First-principles data

crystal  system  method  remark  transition level above valence band of monoclinic HfO2 (+2/+1) [eV]  transition level below conduction band of monoclinic HfO2 (+2/+1) [eV]  transition level above valence band of amorphous SiO2 (+2/+1) [eV]  transition level below conduction band of amorphous SiO2 (+2/+1) [eV]
O vacancy near the interface of m-HfO<sub>2</sub>(001) on a-SiO<sub>2</sub>  m-HfO<sub>2</sub>, 1.7 Å from interface 2, 3×Hf coordination  HSE06 hybrid DFT  one site in one model; not converged with the cell's size; this method missed its lab check  4.12  1.56  4.73  2.75